Calculated properties

| Formula | Case | Functional | Remark | Thermochemical onset at 0 K [eV] |
|---|---|---|---|---|
| gas-phase electron-impact dissociative ionization GaCl(NH2) + e⁻ → NH2⁺ + GaCl + 2e⁻ | - | r2SCAN-D4//ωB97X-D3(BJ) | not checked against measurements | 12.49 |
| the gas-phase dissociative ionization e⁻ + AlCp → Al⁺ + Cp + 2 e⁻ | - | ωB97M-V//ωB97X-D3(BJ) | not checked against measurements | 9.76 |
| gas-phase electron-impact dissociative ionization SeO(OH)2 + e⁻ → OH⁺ + SeO(OH) + 2e⁻ | - | CCSD(T)//ωB97X-D3(BJ) | not checked against measurements | 15.85 |
| the gas-phase dissociative ionization e⁻ + B(OiPr)2 → B(OiPr) + OiPr⁺ (rearranged) + 2 e⁻ | - | ωB97M-V//ωB97X-D3(BJ) | not checked against measurements | 9.09 |
| electron-impact ion-pair formation from gas-phase BCl2(NH3) producing BCl2⁻ and NH3⁺ | - | PBE0-D3(BJ)//ωB97X-D3(BJ) | not checked against measurements | 10.02 |
| gas-phase dissociative electron attachment e⁻ + Mn(iPr-amd) → Mn + iPr-amd⁻ | iPr-amd: N,N'-diisopropylacetamidinato | PBE0-D3(BJ)//ωB97X-D3(BJ) | not checked against measurements | 1.14 |
| gas-phase dissociative ionization e⁻ + AlMe2(OSiH3) → AlMe(OSiH3)⁺ + CH3 + 2 e⁻ | - | B2GP-PLYP-D3(BJ)//ωB97X-D3(BJ) | not checked against measurements | 9.93 |
| the gas-phase ion-pair formation e⁻ + IrF2(NH2) → IrF(NH2)⁺ + F⁻ + e⁻ | - | CCSD(T)//ωB97X-D3(BJ) | not checked against measurements | 9.55 |
| the gas-phase dissociative electron attachment e⁻ + GaH2(OtBu) → GaH2 + OtBu⁻ | - | B2GP-PLYP-D3(BJ)//ωB97X-D3(BJ) | not checked against measurements | 2.36 |
| CF⁺ + I + 2e⁻ channel in electron ionization of gaseous CFI | - | r2SCAN-D4//ωB97X-D3(BJ) | - | 11.55 |
| gas-phase ion-pair formation e⁻ + SiMe2(OSiMe3)2 → SiMe2(OSiMe3)⁺ + OSiMe3⁻ + e⁻ | parent molecule: octamethyltrisiloxane | ωB97M-V//ωB97X-D3(BJ) | not checked against measurements | 8.84 |
| the gas-phase dissociative ionization e⁻ + HfEtCl3 → HfEtCl2 + Cl⁺ + 2 e⁻ | - | B2GP-PLYP-D3(BJ)//ωB97X-D3(BJ) | not checked against measurements | 18.38 |
| electron-induced heterolytic cleavage IrFCl → IrCl⁺ + F⁻ in the gas phase | - | B2GP-PLYP-D3(BJ)//ωB97X-D3(BJ) | not checked against measurements | 10.32 |
| the gas-phase ion-pair formation e⁻ + GeHMeCl → GeHCl⁻ + CH3⁺ + e⁻ | - | PBE0-D3(BJ)//ωB97X-D3(BJ) | not checked against measurements | 10.48 |
| gas-phase dissociative ionization e⁻ + AlMe(SH) → Al(SH) + CH3⁺ + 2 e⁻ | - | CCSD(T)//ωB97X-D3(BJ) | not checked against measurements | 11.47 |
| the gas-phase ion-pair formation e⁻ + NiPr → CH3CHN⁺ (rearranged) + CH3⁻ + e⁻ | parent molecule: isopropylnitrene | ωB97M-V//ωB97X-D3(BJ) | not checked against measurements | 7.22 |
| the gas-phase dissociative electron attachment e⁻ + WCl3Br → WCl3 + Br⁻ | - | r2SCAN-D4//ωB97X-D3(BJ) | not checked against measurements | 0.10 |
| gas-phase dissociative electron attachment e⁻ + SnMe3(OSiH3) → SnMe3⁻ + SiH3O | - | PBE0-D3(BJ)//ωB97X-D3(BJ) | not checked against measurements | 2.74 |
| gas-phase dissociative ionization e⁻ + SeMeBr → SeMe⁺ + Br + 2 e⁻ | - | ωB97M-V//ωB97X-D3(BJ) | not checked against measurements | 10.93 |
| gas-phase dissociative ionization e⁻ + GaBr3(py) → GaBr2(py)⁺ + Br + 2 e⁻ | py: pyridine | PBE0-D3(BJ)//ωB97X-D3(BJ) | not checked against measurements | 9.77 |
| RuCl3⁺ + H + 2e⁻ channel in electron ionization of gaseous RuHCl3 | - | ωB97M-V//ωB97X-D3(BJ) | not checked against measurements; a ground state's spin is unsure | 12.03 |
| dissociative electron capture by gaseous SiCl3(OCH2CF3) to give SiCl2(OCH2CF3)⁻ and atomic chlorine | - | ωB97M-V//ωB97X-D3(BJ) | not checked against measurements | 1.77 |
| gas-phase ion-pair formation e⁻ + Ge(OH)(OiPr) → Ge(OiPr)⁺ + OH⁻ + e⁻ | - | B2GP-PLYP-D3(BJ)//ωB97X-D3(BJ) | not checked against measurements | 8.97 |
| the gas-phase dissociative electron attachment e⁻ + PtMe2(cod) → PtMe(cod) + CH3⁻ | cod: 1,5-cyclooctadiene | B2GP-PLYP-D3(BJ)//ωB97X-D3(BJ) | not checked against measurements | 3.12 |
| gas-phase dissociative ionization e⁻ + Hhfac → CF3C(OH)CC(O)CF3 + H⁺ + 2 e⁻ | parent molecule: hexafluoroacetylacetone (enol) | r2SCAN-D4//ωB97X-D3(BJ) | - | 18.45 |
| the gas-phase dissociative electron attachment e⁻ + CH2FCH2F → CH2FCH2⁻ (as loosely held pieces) + F | parent molecule: 1,2-difluoroethane | PBE0-D3(BJ)//ωB97X-D3(BJ) | not checked against measurements | 3.07 |
| dissociative electron attachment to gas-phase Ir(allyl) yielding allyl⁻ and Ir | - | r2SCAN-D4//ωB97X-D3(BJ) | not checked against measurements; includes a large, rough spin-orbit shift | 2.74 |
| the gas-phase dissociative electron attachment e⁻ + SiOCl(OH) → SiO(OH)⁻ + Cl | - | B2GP-PLYP-D3(BJ)//ωB97X-D3(BJ) | not checked against measurements | 1.94 |
| gas-phase dissociative ionization e⁻ + Ga(EtCp)Me → GaMe⁺ + EtCp + 2 e⁻ | - | PBE0-D3(BJ)//ωB97X-D3(BJ) | not checked against measurements | 8.96 |
| gas-phase dissociative ionization e⁻ + AlH(NEtMe2) → Al(NEtMe2)⁺ + H + 2 e⁻ | - | r2SCAN-D4//ωB97X-D3(BJ) | not checked against measurements | 7.74 |
| gas-phase dissociative ionization e⁻ + WF6(NMe3) → WF6 + NMe3⁺ + 2 e⁻ | - | PBE0-D3(BJ)//ωB97X-D3(BJ) | not checked against measurements | 7.96 |
| MoF3Cl2⁺ + Cl + 2e⁻ channel in electron ionization of gaseous MoF3Cl3 | - | r2SCAN-D4//ωB97X-D3(BJ) | not checked against measurements | 11.29 |